Simulation summary

zirconium monosulfide (ZrS) (space group I4_1md), (101) face, terminated by a half layer of S over Zr, from the bulk band edges; hybrid DFT (HSE06); ionisation energy 3.72 eV
CeRu4P12 (211) surface (space group Im-3), terminated by P over CeRu2, from the bulk band edges; DFT (r2SCAN); ionisation energy 4.34 eV
type-I clathrate elemental silicon (100) surface, terminated by a half layer of Si over 2 Si, from the bulk band edges; hybrid DFT (HSE06); ionisation energy 5.82 eV; vs experiment: Si (diamond, Fd-3m): ionisation energy = 5.3 eV (single crystal, (100) face, clean 2x1 reconstructed surface)
double perovskite Ba2CoMoO6 (110) surface, terminated by 2 O over Ba2CoMoO2, from the bulk band edges; hybrid DFT (HSE06); ionisation energy 6.22 eV